Computed values

Task: estimate the HSE result for a neutral Y-on-Bi antisite defect (YBi) in YGeBi in Cmcm (30-site supercell, all Δμ = 0 relative to the elemental phases) (remark: doubtful: it includes the strain energy of another functional's geometry).
Answer: formation enthalpy -0.03 eV